First-principles data

DFT-PBEsol run on supported Ni_3 cluster on bare RuO2(110) (remark: the slab's magnetism may be an artefact; the same calculation in r2SCAN+rVV10 missed its lab check; reactions weren't searched for, so a lower one may exist) finished: energy of a form that breaks surface bonds, relative to the lowest intact form = -0.36 eV
r2SCAN+rVV10 run on 2-atom Re nanocluster on a single-layer 1T-PtSe2 nanosheet (remark: this method missed its lab check; reactions weren't searched for, so a lower one may exist) finished: energy of a form that breaks surface bonds, relative to the lowest intact form = -4.67 eV